Bi₂LaO₄I (P4/mmm) / r²SCAN+D4 / total magnetic moment per atom 0.0 μB/atom
SnIrSb (F-43m) / DFT-r2SCAN / E_f -0.2 eV per atom
InLuI₄ (P2/c) / DFT-r2SCAN / E_f -1.2 eV per atom
AcTlTe₂ (Fm-3m) / r²SCAN+rVV10 / calculated bandgap 1.0 eV